Calculated properties

Formula; System; Theory; Remark; EB(Ga 2p) − ⟨EB(Ga 2p, defect-free film)⟩ [eV]
amorphous InGaZnO4 of low density (5.24 g/cm³); "Ga atom (with a share of the trapped electrons; neighbours O at 1.86, 1.88 and 1.90 Å; nearest metal In at 2.64 Å; 2.19 Å from the defect) at an O vacancy holding one H (charge -1; as H on metal; the missing O was bonded to 2 Ga and 1 Zn; nearest metals Ga at 2.0 Å, Ga at 2.2 Å, In at 2.6 Å, Zn at 2.6 Å and Ga at 3.3 Å)"; LAK ΔSCF on r2SCAN geometries; "not checked against measurements; a learned potential made the glass; it may ionize in a larger cell; metals trap two of the electrons, and in HSE06 such forms are almost never as stable as charge +1; without the cell's charged background, about 0.2 eV higher per unit of positive charge"; -0.52